First-principles data

| formula | space group | case | theory | remark | result |
|---|---|---|---|---|---|
| Y2Zr2O7 | C2/m, #12 | - | optB88-vdW | doubtful | hole mass (harmonic mean over directions) 1.758 m_e |
| ScAlBr6 | Fm-3m, #225 | - | r²SCAN | doubtful | hole mass (harmonic mean over directions) 1.044 m_e |
| HT-CuCN | R3m | on the lattice of AgCN | TASK | - | hole mass (harmonic mean over directions) 3.151 m_e |
| CaMnO3 | Cmcm | - | PBEsol+U | doubtful | hole mass (harmonic mean over directions) 4.118 m_e |
| CuBGeS4 | I-4 | - | MS0 | doubtful | hole mass (harmonic mean over directions) 2.152 m_e |
| C2HCl5 | Pnma, #62 | at 1.5 GPa | r2SCAN+D3(BJ) | - | hole mass (harmonic mean over directions) 2.714 m_e |
| Tl2Al2SeS3 | C2/m | - | r²SCAN | - | hole mass (harmonic mean over directions) 1.130 m_e |
| GaB4As3PSb | P1, #1 | at 12 GPa | GGA-PBEsol | - | hole mass (harmonic mean over directions) 0.234 m_e |
| Sr2AlNbO6 | Fm-3m | +2.25% biaxial strain in the (111) plane, other dimensions held | r2SCAN+rVV10 | doubtful: the result may have an error that comes from the set-up or the analysis | hole mass (harmonic mean over directions) 1.270 m_e |
| IBr3 | P-1, #2 | at 4 GPa | r2SCAN+D3(BJ) | - | hole mass (harmonic mean over directions) 1.679 m_e |
| Cu2HgTiS4 | I-42m | +2.25% uniaxial strain along [100] | WC | doubtful | hole mass (harmonic mean over directions) 0.597 m_e |
| Li2CdSiTe4 | I-42m, #121 | - | GGA-PBEsol | doubtful | hole mass (harmonic mean over directions) 0.369 m_e |
| NaAgGa2Se4 | I-42m, #121 | - | mBJ | doubtful | hole mass (harmonic mean over directions) 1.183 m_e |
| RbPbRhF6 | F-43m, #216 | - | GGA-PBEsol | doubtful | hole mass (harmonic mean over directions) 5.161 m_e |
| YSc6InN8 | C2/m, #12 | - | GGA-PBEsol | - | hole mass (harmonic mean over directions) 0.379 m_e |
| C10H22Cl4Se2Sn | C2/c | at 2 GPa | HSE06+D3 | doubtful | hole mass (harmonic mean over directions) 5.188 m_e |
| BI3 | P6_3/m, #176 | at 8 GPa | rev-vdW-DF2 | - | hole mass (harmonic mean over directions) 0.513 m_e |
| Al7N2P5 | I-4m2, #119 | - | AM05 | - | hole mass (harmonic mean over directions) 0.370 m_e |
| AlBNP | C2/m | on the lattice of GaBNP | rev-vdW-DF2 | - | hole mass (harmonic mean over directions) 0.556 m_e |
| C40H42 | P-1 | at 1 GPa | rVV10 | doubtful | hole mass (harmonic mean over directions) 2.851 m_e |
| In3AlP3As | Cm, #8 | +2.4% biaxial strain in the (010) plane, other dimensions held | GGA-PBEsol | - | hole mass (harmonic mean over directions) 0.121 m_e; energy relative to the unstrained cell 13.71 meV/atom; mean in-plane stress, positive in tension 3.529 GPa |
| C14H14I2N2OZn | P-1, #2 | - | r2SCAN+D3(BJ) | doubtful | hole mass (harmonic mean over directions) 2.699 m_e |
| InAlPAs | P3m1, #156 | +3% uniaxial strain along [1-100] | MGGAC | - | hole mass (harmonic mean over directions) 0.319 m_e |
| Li12As2BiP | Imm2 | -1.2% uniaxial strain along [010] | AK13 | doubtful | hole mass (harmonic mean over directions) 0.520 m_e |
| C2H6Hg2O6S2 | C2/c, #15 | at 6 GPa | rVV10 | - | hole mass (harmonic mean over directions) 1.463 m_e |
| KNaNb2O6 | Cm | - | r²SCAN | doubtful | hole mass (harmonic mean over directions) 1.545 m_e |
| ZnIn2S2TeSe | P1 | - | PBEsol+U | - | hole mass (harmonic mean over directions) 0.244 m_e |
| Hg2GeSe4 | I-42m, #121 | - | PBEsol+D3(BJ) | - | hole mass (harmonic mean over directions) 0.197 m_e |
| MnNiTe | R3m | - | OFR2 | doubtful: the gap is so narrow that the bands may be inverted | hole mass (harmonic mean over directions) 0.114 m_e |
| SrCaAl2O5 | Cm, #8 | - | GGA-PBEsol | doubtful | hole mass (harmonic mean over directions) 1.349 m_e |
| MgHgS2 | P3m1, #156 | - | DFT-LDA | - | hole mass (harmonic mean over directions) 0.300 m_e; shear modulus (Hill average) 13.51 GPa; Young's modulus (Hill average) 37.85 GPa; elastic constant C11 83.24 GPa; elastic constant C12 58.04 GPa |
| C2H6Zn | P2_1/c, #14 | at 1 GPa | PBEsol+D3(BJ) | doubtful | hole mass (harmonic mean over directions) 1.734 m_e |